compound & system & method & Q_Bader(adsorbate), net [e] & E_vac(after adsorption) − E_vac(before adsorption) [eV] \\
\hline
NH3 adsorbed on Si(100)-(2×1), with one H on each dimer atom & coverage 0.85 per nm², intact & r2SCAN+rVV10 & 0.00 & -0.29 \\